DFT results

compound & symmetry & method & remark & result \\
\hline
monoclinic scandium telluride (Sc2Te3) & P2_1/m & GGA-PBEsol & - & Voigt–Reuss–Hill shear modulus 21.09 GPa; E_Hill 52.64 GPa; isotropic Poisson ratio (VRH) 0.248; polycrystalline longitudinal sound velocity 3.396 km s⁻¹; shear sound speed (polycrystalline) 1.965 km s⁻¹; Debye temperature from elastic wave velocities 212.0 K \\
orthorhombic Cd1 Cu2 S2 Se2 Zr1 & Fmm2 & SevenNet-0 (machine-learned potential) & - & Voigt–Reuss–Hill shear modulus 12.40 GPa; E_Hill 34.61 GPa; isotropic Poisson ratio (VRH) 0.395; polycrystalline longitudinal sound velocity 3.826 km s⁻¹; shear sound speed (polycrystalline) 1.594 km s⁻¹; Debye temperature from elastic wave velocities 187.4 K \\
Nb2O2IBr3 & P1 & HSE06+D3(BJ) & - & Voigt–Reuss–Hill shear modulus 26.20 GPa; E_Hill 63.46 GPa; largest normal-mode wavenumber at the simulation cell's Brillouin-zone center 532.3 cm-1; energy of mixing ΔE_mix (reference states: NbOBr2 and NbOI2, both in space group C2) 2.598 meV per atom; isotropic Poisson ratio (VRH) 0.211 \\
ZrTiW & Imma & EAM (force field) & doubtful: it relaxed to a cell whose proportions differ from the given one's by over 8% & Voigt–Reuss–Hill shear modulus 66.52 GPa; E_Hill 174.6 GPa; isotropic Poisson ratio (VRH) 0.312; polycrystalline longitudinal sound velocity 5.087 km s⁻¹; shear sound speed (polycrystalline) 2.658 km s⁻¹; Debye temperature from elastic wave velocities 331.9 K \\